DFT results

| crystal | symmetry | theory | result |
|---|---|---|---|
| ZnSnP2O7 | P-1 | r²SCAN shifted to the HSE06 gap | n (λ = 589 nm, E at 43° to c) 1.72; refractive index at 589 nm for light polarized at 24° to a 1.76; refractive index for 589 nm light polarised at an angle of 55° to the b-axis 1.84 |
| PaAsS4 | C2 | r²SCAN+rVV10 shifted to the HSE06 gap | 589 nm index of refraction with vibration direction approximately normal to (100) 2.69; RI at 589 nm (along b) 3.11; n (λ = 589 nm, E at 6° to c) 3.53 |
| Fr2Zn2S3 | C2/m | r²SCAN+rVV10 shifted to the HSE06 gap | n(589 nm, E ⊥ ab) 2.22; RI at 589 nm (along b) 2.27; refractive index for 589 nm light polarised parallel to the a-axis 2.30 |
| AgSnF5 | C2/c | r²SCAN shifted to the HSE06 gap | n (λ = 589 nm, E at 4° to c) 1.50; RI at 589 nm (along b) 1.52; 589 nm index of refraction with vibration direction approximately normal to (100) 1.56 |